First-principles data

crystal, space group, method, computed band gap [eV]
Ni3AlSi, C2/m, r2SCAN, 0.00